Simulation summary

Q: What does vdW-DF give for the (010) surface plane of AlBN₂ (Pmc2₁, orthorhombic) (film 10.1 angstroms in thickness) (remark: doubtful: it includes the strain energy of another functional's geometry)?
A: The surface formation energy is 3.0 J m-2.

Q: What does r²SCAN give for the (100) surface plane of ε-Cu₃Sn (Pmmn, orthorhombic) (film 6.4 angstroms in thickness) (remark: doubtful: it includes the strain energy of another functional's geometry)?
A: The surface formation energy is 1.0 J m-2.

Task: estimate the RPBE result for the (001) surface plane of anosovite-type Ta₃N₅ (film 15.4 angstroms in thickness) (remark: doubtful: it includes the strain energy of another functional's geometry).
Answer: surface formation energy 1.5 J m-2

Task: estimate the WC result for the (100) surface plane of Ga₅As₂Sb₃ (Imm2, orthorhombic) (film 8.4 angstroms in thickness) (remark: doubtful: it includes the strain energy of another functional's geometry).
Answer: surface formation energy 0.6 J m-2